First-principles data

Y₅SiSe₅ (space group C2/m) was studied in HSE12, where its density of states within about 0.4 eV of the Fermi energy equals 0.179 states/eV per atom.
Within r2SCAN, Ti₃Co₅ (space group Pbam) is found to have a density of states within about 0.4 eV of the Fermi energy of 0.683 states/eV per atom, a spin polarization near the Fermi level of -6.51 % and a maximum local spin moment of 1.521 μB.